* ordered Ta0.5Nb0.5Ni2 in P4/mmm: r²SCAN density 10.87 g/cm³, energy above competing phases 27 meV/atom, cohesive energy 5.77 eV/atom, states at Fermi level 0.43 per eV per atom